DFT results

Crystal	Space group	System	Theory	Remark	Result
ZrIr2Si	Cmcm	-	r2SCAN	-	density of states within about 0.4 eV of the Fermi level 0.543 states/eV per atom
ordered Al0.5In0.5Se	P4/mmm	superlattice period 1 + 1	MACE-MPA-0 (machine-learned potential)	-	shear modulus (Hill average) 20.24 GPa; Young's modulus (Hill average) 52.87 GPa; Poisson's ratio (Hill average) 0.306; longitudinal speed of sound in a polycrystal 3.695 km/s; transverse speed of sound in a polycrystal 1.953 km/s; elastic Debye temperature 227.1 K
LaYMnRh2	Pmmn	2 + 2 superlattice	BEEF-vdW	-	density of states within about 0.4 eV of the Fermi level 0.804 states/eV per atom; spin polarisation near the Fermi level -27.64 %; largest spin moment on one atom 3.679 μB
TiNiPt2AlGa	Pmm2	2 + 2 superlattice	HSE12	-	density of states within about 0.4 eV of the Fermi level 0.444 states/eV per atom
ordered NbAl0.5Ga0.5	P2/c	superlattice period 2 + 2	PBEsol	-	energy of formation -0.28 eV/atom
Mg4PdPtCu6	R-3m	superlattice period 1 + 1	MACE-MPA-0 (machine-learned potential)	-	shear modulus (Hill average) 44.81 GPa; Young's modulus (Hill average) 116.9 GPa; elastic constant C11 161.3 GPa; elastic constant C12 66.72 GPa; elastic constant C13 64.88 GPa; elastic constant C33 182.2 GPa
CsRb2Au3As2	R-3m	-	HSE06	-	energy of formation -0.55 eV/atom
Sc2GeS	R-3m	-	r2SCAN	doubtful: it includes the strain energy of another functional's geometry	energy of formation -1.52 eV/atom
ordered RbAl0.5Ga0.5S2	Pm	superlattice period 2 + 2	HSE06	-	density 2.513 g/cm³; mean distance to the nearest neighbour 2.535 Å; lattice constant a 7.152 Å; lattice constant b 11.77 Å; lattice constant c 7.170 Å; β of the conventional cell 119.9 °
CuO	P42/mmc	-	r²SCAN+rVV10	-	density of states within about 0.4 eV of the Fermi level 0.561 states/eV per atom
LuGe	Cmcm	-	LDA	-	calculated band gap 0.00 eV
LaYCd6	P4/mmm	superlattice period 3 + 3	HSE06	-	volume 24.1 Å³/atom